Q: What does r2SCAN meta-GGA give for ordered Cd0.25Hg0.25Zn0.5Se0.625S0.375 (space group Pm, No. 6) (remark: doubtful: it includes the strain energy of another functional's geometry)?
A: The enthalpy of mixing ΔH_mix from the R3m end members CdHgZn2S4 and CdHgZn2Se4 is 8.103 meV per atom.

Task: estimate the PBEsol+D3 result for K4AgCl5 (100) (space group I4, No. 79) (4.8 Å thick film).
Answer: EA 1.7 eV

Task: estimate the vdW-DF result for the (001) surface of Ca4Ir (space group I41/amd) (8.1 Å film).
Answer: near-Fermi-level density of states (DOS, window half-width ≈ 0.4 eV) 0.575 states/eV per atom

Q: What does DFT-LDA give for a film, in (0001) orientation, of Co3Zn2Ge2 (approximately 13 Å thick, indexed in the ordered unit cell, with Ag on the outermost Zn sites)?
A: The near-Fermi-level density of states (DOS, window half-width ≈ 0.2 eV) is 0.810 states/eV per atom.

Q: What does HISS give for the (101) surface of MgB2S4 (space group I4/m) (12.3 Å film)?
A: The calculated Eg (direct) is 3.856 eV.

Task: estimate the r²SCAN+SOC result for Zr3Rh2PdAl3 (10-10) (space group P-62m, No. 189) (18.5 Å thick film) (remark: doubtful: it includes the strain energy of another functional's geometry).
Answer: E_surf 2.2 J m⁻²

Task: estimate the HISS result for an ultrathin sheet of MgVI4 (space group P2/m, No. 10) (2 monolayers).
Answer: calculated band gap 4.5 eV

Q: What does r2SCAN meta-GGA give for a film, in (110) orientation, of CaY2Ru (approximately 10 Å thick, indexed in the ordered unit cell, with Ba on the outermost Ca sites)?
A: The near-Fermi-level density of states (DOS, window half-width ≈ 0.2 eV) is 0.975 states/eV per atom.

Q: What does HSEsol give for Te substituting for I (next to 2 Ca and 1 Sr) in a sheet of Sr2CaI6 (1 in 18)?
A: The VBM depth below vacuum is 6.6 eV.

Task: estimate the GGA-PBEsol result for a Sc_Sn center in Cu3Au-type Pt3Sn (1 out of 8).
Answer: near-Fermi-level density of states (DOS, window half-width ≈ 0.4 eV) 0.372 states/eV per atom

Task: estimate the PET-OMAD-S (machine-learned potential) result for a Ge_Sn center (site 1 of 2) in InSn3Te4 (space group P4/mmm, No. 123) (1 out of 12).
Answer: substitutional energy 0.5 eV

Q: What does BEEF-vdW give for Cd substituting for Sb (site 2 of 2) in CaRhSb2 (space group R3m) (1 in 16)?
A: The near-Fermi-level density of states (DOS, window half-width ≈ 0.4 eV) is 0.446 states/eV per atom.

Q: What does r2SCAN meta-GGA give for BaNi2Si (100) (space group Pmmn, No. 59) (4.0 Å thick film)?
A: The ⟨dNN⟩ is 2.465 angstrom, the distance between the top and bottom atomic planes of the slab is 2.732 angstrom and the shortest interatomic distance is 2.217 angstrom.

Task: estimate the r2SCAN meta-GGA result for a V_N[0] center in YTiNO2 (space group I212121, No. 24) (40 atoms per supercell, pure elements as reference).
Answer: energy of formation 3.4 eV

Task: estimate the HISS result for PdNb2Te4Se2 (space group Cm, No. 8).
Answer: calculated band gap 0.0 eV

Task: estimate the r²SCAN+rVV10 result for Zr2FeSi2 (space group P4/mbm, No. 127).
Answer: average volume per atom 16 Å^3/atom

Q: What does HSE12s give for a film, in (100) orientation, of Ir4Al (approx. thickness: 9 Å, orientation: {310} (parent cubic basis))?
A: The WF is 4.8 eV.

Task: estimate the GGA-PBEsol result for a film, in (110) orientation, of ordered Ba0.75Ca0.25 (ca. 14 Å thick, outermost barium exchanged for europium).
Answer: WF 2.6 eV

Q: What does HSEsol give for a V_Zn[0] center in ordered Mg2.5Zn0.5Ga2 (space group P4/mmm, No. 123) (40-atom host supercell)?
A: The near-Fermi-level density of states (DOS, window half-width ≈ 0.4 eV) is 0.317 states/eV per atom.

Task: estimate the DFT-LDA result for a La_Y[0] center in LaY2Ga6 (space group P-31m, No. 162) (27-atom host supercell).
Answer: near-Fermi-level density of states (DOS, window half-width ≈ 0.4 eV) 0.466 states/eV per atom

Task: estimate the HSE06 hybrid DFT result for CoMoP2 (11-20) (space group P63/mmc, No. 194) (8.2 Å thick film).
Answer: WF 4.8 eV

Q: What does r²SCAN+SOC give for a Ga_Ti center in A15 Ti3Ir (space group Pm-3n, No. 223) (1 out of 24)?
A: The substitutional energy is -0.3 eV.

Task: estimate the r2SCAN meta-GGA result for Ba3Mg2Al7 (space group C2/m, No. 12).
Answer: unit-cell parameter a 10.42 angstrom, b 6.016 angstrom and lattice parameter c 10.11 angstrom

Q: What does rev-vdW-DF2 give for HfSnTe4 (space group P3m1, No. 156)?
A: The near-Fermi-level density of states (DOS, window half-width ≈ 0.4 eV) is 0.420 states/eV per atom.